Q: What does LDA give for Bi substituting for S in chalcopyrite AgInS2 (space group I-42d) (1 in 16)?
A: The calculated HOMO-LUMO energy gap ΔE$_{HL}$ is 0.000 eV.

Q: What does MACE-MPA-0 (machine-learned potential) give for ordered InP$_{0.25}$As$_{0.25}$Sb$_{0.5}$ (space group P3m1)?
A: The enthalpy of formation is -0.15 eV per atom.

Q: What does r2SCAN give for Zn$_\text{In}$ (site 1 of 2) in HgIn$_2$Se$_2$Te$_2$ (space group C2) (site fraction 1/10)?
A: The substitutional energy is 0.90 eV.

Q: What does PET-OMat-S (machine-learned potential) give for CoCu$_2$ (space group P2/m)?
A: The enthalpy of formation is 0.13 eV per atom.

Task: estimate the PET-OMat-S (machine-learned potential) result for Co$_\text{Al}$ in AlB$_2$ (space group P6/mmm) (site fraction 1/18).
Answer: substitutional energy -0.42 eV

Q: What does DD-RSH-CAM give for Si$_\text{P}$ (site 1 of 2) in ordered AlP$_{0.5}$As$_{0.25}$Sb$_{0.25}$ (space group I$\bar{4}$) (site fraction 1/8)?
A: The calculated HOMO-LUMO energy gap ΔE$_{HL}$ is 0.000 eV and the highest spin magnetic moment among all atomic sites is 0.173 μB.

Task: estimate the r2SCAN+D3(BJ)-ATM result for a neutral Na interstitial in Cs2NaVI6 (space group P-3m1) (30-atom cell, from the pure elements) (remark: doubtful: it includes the strain energy of another functional's geometry).
Answer: formation energy E$_f$ -2.31 eV

Q: What does HISS give for the (10-11) surface of geikielite (MgTiO3) (space group R-3) (8.3 Å film)?
A: The ionisation energy is 7.86 eV.